{"formula": "Co4Sc3As4", "sg": "Immm", "xc": "r²SCAN", "formation enthalpy [eV per atom]": -0.80}
{"formula": "TiFeGe2", "sg": "Pbam", "xc": "r²SCAN", "germanium 4p occupation number per atom": 3.0, "occupied Ge 4p band centre relative to EF [eV]": -3.95}
{"formula": "TeBr2", "sg": "P1", "xc": "HSE", "theoretical minimum direct band gap [eV]": 1.92, "theoretical E_gap with SO coupling [eV]": 1.54, "theoretical smallest direct gap including spin–orbit coupling (SOC) [eV]": 1.56}
{"formula": "Cu2KICl2", "sg": "P21/m", "xc": "r2SCAN+rVV10", "electron effective mass along a [m₀]": 0.33, "me* along b [m₀]": 0.44, "conduction-band effective mass normal to the (001) plane [m₀]": 0.56}
{"formula": "RhCoSb2", "sg": "Pmma", "xc": "r²SCAN", "density of states at the Fermi level with spin-orbit coupling [per eV per atom]": 0.47}
{"formula": "Al2Ga2AgMg2", "sg": "C2/m", "xc": "r²SCAN", "hyperbolic bandwidth [eV]": 0.00, "⟨ε2^inter⟩ (800–2500 nm)": 46}
{"formula": "Rh4Sr3Sb4", "sg": "I-43m", "xc": "r²SCAN", "absolute value of the spin moment μS at the Rh site (SOC included) [Bohr magnetons]": 0.33, "net spin moment μS from a spin-orbit calculation [μB per formula unit]": 1.85}
{"formula": "Ga2FeZr3Hf3", "sg": "P-62m", "xc": "r²SCAN", "magnitude of the Ga quadrupole coupling constant [MHz]": 38.2, "highest pure quadrupole resonance frequency of gallium [MHz]": 19.1}
{"formula": "AuCuTiHf", "sg": "P4mm", "xc": "r²SCAN", "average QTAIM charge of Hf [e]": 0.67, "average QTAIM charge of Ti [e]": 1.06, "average QTAIM charge of Cu [e]": -0.53, "average QTAIM charge of Au [e]": -1.20}
{"formula": "Cr3W2V", "sg": "P4/mmm", "xc": "r²SCAN", "incompressibility [GPa]": 229}
{"formula": "SnGa2Ca6", "sg": "Immm", "xc": "r²SCAN", "theoretical bandgap [eV]": 0.00}
{"formula": "VRb6Cl8", "sg": "Fm-3m", "xc": "r2SCAN+U+rVV10", "n-type DOS effective mass [m₀]": 0.34, "300 K effective density of conduction-band states NC [cm⁻³]": 5e+18, "energy separation to the next conduction band of the same spin [eV]": 0.69, "energy separation to the opposite-spin conduction band minimum [eV]": 0.09, "valence-band hole effective mass [m₀]": 31, "m*_DOS,h [m₀]": 18}
{"formula": "Ta4InS8", "sg": "P63/mmc", "xc": "HSE", "theoretical bandgap [eV]": 0.00}
{"formula": "ordered Sr0.5Ca0.5S", "sg": "P4/mmm", "xc": "r2SCAN+rVV10", "mean Bader atomic volume of strontium [Å^3]": 17.8, "mean Bader atomic volume of calcium [Å^3]": 14.1, "mean Bader atomic volume of sulfur [Å^3]": 34.3}
{"formula": "Au2RuLa8", "sg": "C2/m", "xc": "r²SCAN", "lanthanum 5d occupation number per atom": 2.3, "occupied La 5d band centre relative to EF [eV]": -1.28, "lanthanum 4f occupation number per atom": 0.1, "occupied La 4f band centre relative to EF [eV]": -1.29, "ruthenium 4d occupation number per atom": 7.3, "occupied Ru 4d band centre relative to EF [eV]": -2.16}
{"formula": "Ru2Cr2Ba6Na2O17", "sg": "P63/mmc", "xc": "r2SCAN shifted to the HSE06 gap", "theoretical absorption onset energy minus bandgap [eV]": 0.06, "optical absorption edge at 10 μm⁻¹ (direct transitions only) [eV]": 2.72, "α_direct at λ = 589 nm [per μm]": 0.00, "ideal solar cell efficiency for a 0.5 μm thick absorber with direct absorption only [%]": 11.4}
{"formula": "MnPo2O6", "sg": "P21/c", "xc": "r2SCAN+U", "CBM effective mass [m₀]": 1.20}
{"formula": "Al2Zn3Ba", "sg": "Cmcm", "xc": "r²SCAN", "absorption cross section per unit volume of a small sphere in water from 400 to 700 nm [μm²/μm³]": 11, "absorption cross section per unit volume of a small sphere in water from 700 to 1350 nm [μm²/μm³]": 3.4}
{"formula": "ordered K0.5Na2.5P", "sg": "Immm", "xc": "r2SCAN+rVV10", "formation energy relative to the convex hull [meV per atom]": 63, "E_coh [eV per atom]": 2.10, "mass per unit volume [g/cm³]": 1.56}
{"formula": "C3H6N4O3", "sg": "C2/c", "xc": "r2SCAN+rVV10", "VB1–VB2 splitting [eV]": 0.00}
{"formula": "NbTa2TiC4", "sg": "P2/m", "xc": "r²SCAN", "theoretical E_gap with SO coupling [eV]": 0.00}
{"formula": "CaMg2Zn2In2", "sg": "R-3m", "xc": "r²SCAN", "average QTAIM charge of Ca [e]": 1.38, "average QTAIM charge of Mg [e]": 1.40, "average QTAIM charge of Zn [e]": -0.53, "average QTAIM charge of In [e]": -1.56}
{"formula": "vacancy-ordered double perovskite PtRb2Br6", "xc": "r2SCAN+rVV10", "n-type DOS effective mass [m₀]": 0.98, "300 K effective density of conduction-band states NC [cm⁻³]": 2.4e+19, "ΔE to next CB [eV]": 1.08, "valence-band hole effective mass [m₀]": 1.4, "m*_DOS,h [m₀]": 5.7, "valence band effective density of states Nv at 300 K [cm⁻³]": 3.4e+20}
{"formula": "La2GeBi", "sg": "Cmcm", "xc": "r2SCAN+rVV10", "La 5d partial density of states at the Fermi level per eV per La atom": 0.68, "La 4f partial density of states at the Fermi level per eV per La atom": 0.071, "Ge 4s partial density of states at the Fermi level per eV per Ge atom": 0.025, "Ge 4p partial density of states at the Fermi level per eV per Ge atom": 0.44, "Bi 6s partial density of states at the Fermi level per eV per Bi atom": 0.003, "Bi 6p partial density of states at the Fermi level per eV per Bi atom": 0.099}
{"formula": "BiZn2IrO8", "sg": "Cmmm", "xc": "HSE", "theoretical bandgap [eV]": 0.32}
{"formula": "NiV6As", "sg": "Pm-3", "xc": "r²SCAN", "imaginary part of the interband dielectric function at 0.5 eV": 84, "imaginary part of the interband dielectric function at 0.75 eV": 65, "imaginary part of the interband dielectric function at 1 eV": 58, "imaginary part of the interband dielectric function at 1.25 eV": 61, "imaginary part of the interband dielectric function at 1.5 eV": 54, "imaginary part of the interband dielectric function at 2 eV": 32}
{"formula": "Ga4Cu6Sc", "sg": "P-6m2", "xc": "r²SCAN", "real part of the dielectric constant at a wavelength of 633 nm": -6.6, "imaginary part of the dielectric function at 633 nm": 21}
{"formula": "VCo2Se4", "sg": "C2/m", "xc": "r²SCAN", "cobalt 3d occupation number per atom": 7.8, "occupied Co 3d band centre relative to EF [eV]": -1.93, "vanadium 3d occupation number per atom": 3.8, "occupied V 3d band centre relative to EF [eV]": -2.15, "selenium 4p occupation number per atom": 4.5, "occupied Se 4p band centre relative to EF [eV]": -4.06}
{"formula": "Ag2Ge3Br8", "sg": "C2/m", "xc": "r2SCAN+rVV10", "Vzz at the Ag nucleus [×10²¹ V/m²]": 0.88, "EFG asymmetry parameter η at the Ag site": 0.23}
{"formula": "C18H24CuN2O16S2", "sg": "P-1", "xc": "r2SCAN+rVV10", "nitrogen 2p occupation number per atom": 3.8, "mean energy of the filled nitrogen 2p states measured from the valence band edge [eV]": -5.21, "hydrogen 1s occupation number per atom": 0.5, "mean energy of the filled hydrogen 1s states measured from the valence band edge [eV]": -6.84, "copper 3d occupation number per atom": 9.2, "mean energy of the filled copper 3d states measured from the valence band edge [eV]": -1.87}
{"formula": "MoMnRhGe", "sg": "F-43m", "xc": "r²SCAN", "cell volume per atom [Å³ per atom]": 14.0}
{"formula": "Mn2ZnBa6Cl6F12", "sg": "P-3", "xc": "r2SCAN+U", "Vzz at the Cl nucleus [×10²¹ V/m²]": 7.30, "EFG asymmetry parameter η at the Cl site": 0.27, "magnitude of the Cl quadrupole coupling constant [MHz]": 14.4, "highest pure quadrupole resonance frequency of chlorine [MHz]": 7.30}